{"compound": "Bi2Ge3Se6", "space_group": "C2/m", "method": "r²SCAN+D4", "mass per unit volume [g cm⁻³]": 6.31, "energy above the convex hull of competing phases [meV/atom]": 50}
{"compound": "MnCo3Si6", "space_group": "Immm", "method": "r2SCAN", "rigidity modulus [GPa]": 119, "Young modulus [GPa]": 303}
{"compound": "KB4CN3", "space_group": "Cmcm", "method": "HSE06", "calculated VBM–CBM gap [eV]": 2.60}
{"compound": "trigonal tellurium (10-10)", "space_group": "P3121", "method": "r²SCAN+rVV10", "E_surf [J/m2]": 0.23}
{"compound": "LuLa4ON4", "space_group": "C2/m", "method": "r²SCAN+rVV10", "mass per unit volume [g cm⁻³]": 7.83, "energy above the convex hull of competing phases [meV/atom]": 50, "atomisation energy per atom [eV per atom]": 6.37, "total DOS at the Fermi energy [per eV per atom]": 0.17}
{"compound": "Al6C3N2", "space_group": "R-3m", "method": "HSE06", "calculated VBM–CBM gap [eV]": 0.36}
{"compound": "Cu4KSe3 (1 0 2)", "space_group": "P4/mmm", "method": "r2SCAN", "E_vac − E_F [eV]": 4.58}
{"compound": "Ga2MgN2", "space_group": "P3m1", "method": "r2SCAN", "mass per unit volume [g cm⁻³]": 5.00, "energy above the convex hull of competing phases [meV/atom]": 122, "atomisation energy per atom [eV per atom]": 3.94}
{"compound": "AgLa2CsSe4", "space_group": "Cmcm", "method": "DD-r²SCANH with spin-orbit coupling", "calculated VBM–CBM gap [eV]": 2.50}
{"compound": "In15CdAg15EuSe16S16", "space_group": "P1", "method": "r²SCAN+rVV10", "enthalpy of formation [eV per atom]": -0.57}
{"compound": "Ag2Al2HTe4", "space_group": "I222", "system": "no spin", "method": "r²SCAN+rVV10", "V/N [Å3/atom]": 25.5}
{"compound": "Ba3ZnO4", "space_group": "Cmm2", "method": "r2SCAN", "bulk modulus K [GPa]": 69}
{"compound": "RbSr3Cu11GaO16", "space_group": "Cm", "method": "HSE06", "net magnetization [μB per atom]": 0.03}
{"compound": "ordered Ba0.5Sr0.5Te0.5Se0.5", "space_group": "R3m", "method": "evGW0", "calculated VBM–CBM gap [eV]": 3.27}
{"compound": "GeIr2O6", "space_group": "Pmma", "method": "HSE06", "calculated VBM–CBM gap [eV]": 0.00}
{"compound": "ZnW2N4", "space_group": "Pmn21", "method": "r2SCAN", "mass per unit volume [g cm⁻³]": 10.49, "atomisation energy per atom [eV per atom]": 5.46, "total DOS at the Fermi energy [per eV per atom]": 0.431}
{"compound": "NiCuSb2", "space_group": "Pnnm", "system": "(010) surface, no spin", "method": "r2SCAN", "E_surf [J/m2]": 0.60}
{"compound": "Pd2Ba3 (10-11)", "space_group": "R-3", "method": "r2SCAN", "E_vac − E_F [eV]": 2.43}
{"compound": "Ba6La3Cu6Ta3O25", "space_group": "Pmm2", "method": "r2SCAN", "net magnetization [μB per atom]": 0.00}
{"compound": "Ti5Cd4N4", "space_group": "P-3m1", "method": "r2SCAN", "net magnetization [μB per atom]": 0.00}
{"compound": "Cu2RhLa2", "space_group": "Cmcm", "method": "r2SCAN", "total DOS at the Fermi energy [per eV per atom]": 0.575}
{"compound": "Al2Ga3Sc", "space_group": "P4/mmm", "method": "r2SCAN", "net magnetization [μB per atom]": 0.00}
{"compound": "Bi3SbO8", "space_group": "P-1", "method": "HSE06", "calculated VBM–CBM gap [eV]": 3.00}
{"compound": "BaH2S4", "space_group": "P21", "system": "(100) surface", "method": "HSE06, as a correction to r²SCAN+rVV10", "HSE06 ionization potential of the most stable surface [eV]": 5.02, "electron affinity (EA) from the HSE06 hybrid functional [eV]": 2.28}